* gallium metaphosphate (GaP$_3$O$_9$) [P2$_1$/c]: r2SCAN ΔH$_f$ -2.29 eV atom⁻¹
* Ba$_2$InO$_3$F [P4/nmm], (001)-oriented surface, F-terminated, with Ba beneath, from the bulk band edges: r2SCAN electron affinity 0.73 eV
* MgAgAs-type ErAuSn, (100)-oriented surface, terminated by a half layer of Au, with ErSn beneath: r2SCAN (remark: 4f levels left out) mean of the two principal surface stresses (tension positive) 0.2 N/m
* Li$_3$HoSb$_2$ [P-3m1], H in an interstitial position (H$_{i}$), in the growth that favours it most: r²SCAN with HSE06 band edges formation energy with the Fermi level at midgap 1.46 eV